DFT results

HSE06 gives a neutral missing oxygen atom in RaPdO₂ (space group No. 63) (32-atom cell) (remark: doubtful) a theoretical maximum gap around the Fermi energy of 1.449 eV.
PBEsol predicts that Ge substituting for As in BaTa2As2O11 (space group R-3m) (12.5% Ge) has a net spin magnetisation per cell of 1 μB.
GAM gives a (0 1 0)-oriented surface of RbAu₂PSe₄ (space group No. 23) (12.0 Å film) a conduction band minimum below the vacuum level of 3.4 eV.
vdW-DF3-opt1 predicts that a (1 1 0)-oriented surface of Pd₇Al₃ (space group No. 12) (15.4 Å film) (remark: doubtful: it includes the strain energy of another functional's geometry) has an E_surf of 2.0 J/m^2.
r2SCAN gives Cd substituting for In (site 2 of 3) in Ag2In5 (space group I4/mmm) (1 in 25) (remark: doubtful: the k-mesh, or the interpolation on it, may be too coarse) a lattice parameter along the a axis of 3.209 Å and a c-axis length of 31.49 Å.
HSE06 predicts that the (010) surface of SrAu2SnS4 (space group I222) (19.0 Å film) has a theoretical energy gap of 2.1 eV.
r2SCAN predicts that a (1 1 0)-oriented surface of Ti₃Ta₂Ru₄Co (space group No. 99) (6.4 Å film) has a work function of 4.6 eV.
HSE06 gives a neutral missing copper atom in Ba₂AuCu (space group No. 26) (32-atom cell, from the pure elements) (remark: doubtful: it includes the strain energy of another functional's geometry) an E_form of 0.2 eV.
r2SCAN predicts that a (1 1 0)-oriented surface of SrNi₄P₂ (space group No. 65) (14.9 Å film) has a work function of 4.5 eV.
optPBE-vdW gives Mg substituting for Ag in AgCu4AuSn2 (space group Amm2) (1 in 4) a DOS within ~0.4 eV of E_F of 0.257 states/eV per atom.
r2SCAN predicts that a (112̄0)-oriented surface of BaSrCl₄ (space group No. 166) (5.0 Å film) has an E_surf of 0.3 J/m^2.
DD-r²SCANH predicts that a neutral silicon interstitial in Ti₃SiO₈ (space group No. 6) (24-atom cell) (remark: doubtful) has a theoretical maximum gap around the Fermi energy of 2.368 eV.